With r²SCAN, we obtain for Pt4SSe4Te3 (space group Pm, No. 6) (remark: doubtful: it includes the strain energy of another functional's geometry) an E_f of -0.41 eV per atom.

With HISS, we obtain for P substituting for Se in CoSe (space group P-3m1) (1 in 18) (remark: doubtful: the cells may be in different spin or electronic states, so their differences needn't come from the stated change) an electronic density of states near the Fermi level (within about 0.4 eV) of 0.430 states/eV per atom.

Calculations on S substituting for N (site 1 of 2) in Zr7C3N4 (space group C2/m) (1 in 12) with r²SCAN yield an electronic density of states near the Fermi level (within about 0.4 eV) of 0.257 states/eV per atom.

With HSE, we obtain for the (10-11) surface of SrSn2Ge2 (space group P-3m1) (10.6 Å film) (remark: doubtful) an electronic density of states near the Fermi level (within about 0.2 eV) of 0.324 states/eV per atom.